Calculated properties

Calculations on V₄MnSe₈ (F4̄3m, no. 216) with r²SCAN yield a conduction-band density-of-states effective mass of 12 m₀, an effective conduction band density of states (300 K) of 1e+21 cm⁻³, a spacing of the two lowest conduction bands in the spin channel of the CBM of 0.00 eV, a spin splitting between the conduction band edges of 0.30 eV, an effective mass of holes of 1.8 m₀ and a m*_DOS,h of 2.5 m₀.